Simulation summary

[r2SCAN+D3(BJ)] Mg₃Cd₃S₄Te₂ (space group P3m1, no. 156), Sb substituting for Te (next to 3 Cd and 1 Mg), 1 in every 8 substituted: substitution energy = 1.51 eV